bare Ir(111) substrate, ordered monolayer of the phosphonic acid C18H39O3P (R-PO(OH)2 → RPO3* + H2, R = octadecyl) / BEEF-vdW on rev-vdW-DF2 geometries (remark: not checked against measurements; a thicker slab probably binds a little more strongly; a small difference, which magnifies errors) / ΔE per added molecule (3.93 → 4.49 molecules/nm², ΔE < 0 favorable) 0.3 eV / ΔE per added molecule (4.49 → 5.24 molecules/nm², ΔE < 0 favorable) -1.8 eV
bare Ta(110), ordered monolayer of the phosphonic acid C11H25O4P (R-PO(OH)2 → RPO3H* + ½ H2, R = 11-hydroxyundecyl) / rev-vdW-DF2 (remark: not checked against measurements; a small difference, which magnifies errors) / ΔE per added molecule (3.72 → 4.35 molecules/nm², ΔE < 0 favorable) -4.3 eV / ΔE per added molecule (4.35 → 5.21 molecules/nm², ΔE < 0 favorable) -3.1 eV
pristine (110) face of RuAl, ordered monolayer of the phosphonic acid C18H39O3P (R-PO(OH)2 → RPO3H* + ½ H2, R = octadecyl) / BEEF-vdW on rev-vdW-DF2 geometries (remark: not checked against measurements; r2SCAN+rVV10's magnetism here may be an artefact; a small difference, which magnifies errors) / ΔE per added molecule (3.19 → 3.99 molecules/nm², ΔE < 0 favorable) -2.4 eV
bare wurtzite ZnO(10-10), ordered monolayer of the sulfonic acid C4H10O3S (R-SO3H → RSO3* + H*, R = butyl, H* on a surface anion) / r2SCAN+rVV10 on rev-vdW-DF2 geometries (remark: not checked against measurements; a small difference, which magnifies errors) / ΔE per added molecule (2.39 → 2.98 molecules/nm², ΔE < 0 favorable) -3.6 eV / ΔE per added molecule (2.98 → 3.98 molecules/nm², ΔE < 0 favorable) -2.2 eV
bare tetragonal SrTiO3(001), TiO2-ended, ordered monolayer of the carboxylic acid C19H38O2 (R-COOH → RCOO* + H*, R = octadecyl, H* on a surface anion) / optB88-vdW on rev-vdW-DF2 geometries (remark: not checked against measurements; a small difference, which magnifies errors) / ΔE per added molecule (3.30 → 4.95 molecules/nm², ΔE < 0 favorable) -3.1 eV
(0001) face of beta-Si3N4 covered with 6.0 OH and 6.0 NH per nm², ordered monolayer of the silanetriol C11H27NO3Si (O-H* + R-Si(OH)3 → O-Si(OH)2R* + H2O, R = 11-aminoundecyl) / r2SCAN+rVV10 on rev-vdW-DF2 geometries (remark: not checked against measurements; the silanes aren't cross-linked; the uncoated surface has a lower, rebuilt form; a small difference, which magnifies errors) / ΔE per added molecule (2.00 → 4.00 molecules/nm², ΔE < 0 favorable) -1.2 eV
bare Al(111) substrate, ordered monolayer of the carboxylic acid C7HF5O2 (R-COOH → RCOO* + ½ H2, R = pentafluorophenyl) / BEEF-vdW on rev-vdW-DF2 geometries (remark: not checked against measurements; a thicker slab binds a little more weakly; a small difference, which magnifies errors) / ΔE per added molecule (2.90 → 3.63 molecules/nm², ΔE < 0 favorable) -2.9 eV / ΔE per added molecule (3.63 → 4.15 molecules/nm², ΔE < 0 favorable) -1.7 eV
hydroxylated m-ZrO2 (-111) facet with 4.5 bridging OH groups per nm², ordered monolayer of the silanetriol C4H12O3Si (O-H* + R-Si(OH)3 → O-Si(OH)2R* + H2O, R = butyl) / rev-vdW-DF2 (remark: not checked against measurements; the silanes aren't cross-linked; a small difference, which magnifies errors; at one density or more, includes a rearrangement of the surface; at one density or more, protons moved, so the layer isn't quite the equation's product) / ΔE per added molecule (2.25 → 4.51 molecules/nm², ΔE < 0 favorable) -0.9 eV
pristine (100) face of ZrN, ordered monolayer of the thiol C6H6S (R-SH → RS* + ½ H2, R = phenyl) / r2SCAN+rVV10 on rev-vdW-DF2 geometries (remark: not checked against measurements; a small difference, which magnifies errors) / ΔE per added molecule (3.18 → 3.82 molecules/nm², ΔE < 0 favorable) -1.5 eV / ΔE per added molecule (3.82 → 4.77 molecules/nm², ΔE < 0 favorable) -1.5 eV
bare (001) surface of the monoclinic polymorph of HfO2, ordered monolayer of the sulfonic acid C10H5F17O3S (R-SO3H → RSO3* + H*, R = 1H,1H,2H,2H-perfluorodecyl, H* on a surface anion) / r2SCAN+rVV10 on rev-vdW-DF2 geometries (remark: not checked against measurements; the surface may rebuild to a lower form; a small difference, which magnifies errors; at one density or more, includes a rearrangement of the surface) / ΔE per added molecule (1.90 → 2.53 molecules/nm², ΔE < 0 favorable) -3.7 eV / ΔE per added molecule (2.53 → 3.79 molecules/nm², ΔE < 0 favorable) -3.9 eV